RPBE ΔSCF on r2SCAN+rVV10 geometries run on structurally distorted (100)-oriented cubic TaN with a bare surface, As atom (bonded to 3 H, and to Ta of the surface) of intact adsorbed AsH3, 0.65 nm⁻² coverage (remark: its lab check passed, but had no case like this; the thin slab distorts; the surface is metastable, as it has a lower form; the slab is probably too thin, so it may be 0.4 eV off; its calibration, in a metal, may not carry over; at best metastable, as a reacted form is lower) finished: binding energy of the As 3d5/2 photoemission line (zero at the Fermi level, calibrated using one measured line) = 43.59 eV
r2SCAN ΔSCF on r2SCAN+rVV10 geometries run on clean InAs(110) surface, surface As atom (bonded to H and 3 In; 0.4 Å below the adsorbate-free surface's top heavy atom) beside the adsorbed product of the step H2O → OH* + H* (H2O dissociates at a bond to H), 0.64 nm⁻² coverage (remark: its lab check passed, but had no case like this; its calibration, in a metal, may not carry over; the product may have lower forms) finished: BE(As 3d5/2) relative to E_vac of the surface prior to adsorption (single-line experimental calibration) = 45.95 eV